First-principles data

Calculations on the orthorhombic Rh2LaB2 (111) surface [Fddd, No. 70] with PET-MAD, on a structure that it relaxed and DFT didn't yield a carbon adatom adsorption energy Ead predicted by an ML potential on its own relaxed structure of 1.83 eV. Calculations on the trigonal In3Pd2 (01-11) surface [P-3m1, No. 164] with learned potential, on a structure that it relaxed and DFT didn't yield a carbon adatom adsorption energy Ead predicted by an ML potential on its own relaxed structure of 4.62 eV, an E_ads(CH3) from MLIP relaxation of 0.78 eV and an adsorption energy difference E_ads(C) − E_ads(CH3) from MLIP relaxations of 3.84 eV. With PET-MAD, on a structure that it relaxed and DFT didn't, we obtain for the orthorhombic NiZrSb (101) surface [Pnma, No. 62] a carbon adatom adsorption energy Ead predicted by an ML potential on its own relaxed structure of 1.28 eV. With learned potential, on a structure that it relaxed and DFT didn't, we obtain for the (001) surface of LaIrInGe2 [P4/nmm] a carbon adatom adsorption energy Ead predicted by an ML potential on its own relaxed structure of 2.18 eV, an E_ads(CH3) from MLIP relaxation of 0.34 eV and an adsorption energy difference E_ads(C) − E_ads(CH3) from MLIP relaxations of 1.83 eV.